Calculated properties

orthorhombic La$_{4}$Co$_{3}$Cu (Pmm2, no. 25) was studied in r2SCAN, where its largest sphere-integrated spin magnetisation equals 1.52 Bohr magnetons.
Within r2SCAN, monoclinic Y$_{3}$CoNi (C2/m, no. 12) is found to have a largest sphere-integrated spin magnetisation of 1.32 Bohr magnetons.
monoclinic Ca$_{3}$ZnPu$_{2}$N$_{6}$ (C2/m, no. 12) was studied in r2SCAN, where its largest sphere-integrated spin magnetisation equals 2.62 Bohr magnetons.
RbFe2Cl8 (C2/m) was studied in r2SCAN+U+rVV10, where its largest sphere-integrated spin magnetisation equals 3.82 Bohr magnetons.
Within r2SCAN, cubic MnFeRuSi (F$\bar{4}$3m, no. 216) is found to have a largest sphere-integrated spin magnetisation of 3.07 Bohr magnetons.
Within r2SCAN+rVV10, KTcH2Br8 (P-1) is found to have a largest sphere-integrated spin magnetisation of 2.03 Bohr magnetons.
monoclinic Nb$_{4}$V$_{2}$C$_{3}$As$_{3}$ (C2/c, no. 15) was studied in r2SCAN, where its largest sphere-integrated spin magnetisation equals 0.62 Bohr magnetons.
orthorhombic BaCaMnTe$_{3}$ (Cmcm, no. 63) was studied in r2SCAN+rVV10, where its largest sphere-integrated spin magnetisation equals 4.28 Bohr magnetons.
Within r2SCAN+rVV10, trimeric TcOF$_{4}$ is found to have a largest sphere-integrated spin magnetisation of 0.43 Bohr magnetons.
cubic TaMn$_{4}$Zn (F$\bar{4}$3m, no. 216) was studied in r2SCAN, where its largest sphere-integrated spin magnetisation equals 2.40 Bohr magnetons and its total energy of the lowest non-AM ordering minus that of the lowest AM ordering equals -71 meV per magnetic atom.
Within r2SCAN+U, rhombohedral MnAl$_{2}$TiO$_{6}$ (R3, no. 146) is found to have a largest sphere-integrated spin magnetisation of 4.10 Bohr magnetons.
Within r2SCAN, orthorhombic Mo$_{2}$CoNi (Pmm2, no. 25) is found to have a largest sphere-integrated spin magnetisation of 1.28 Bohr magnetons.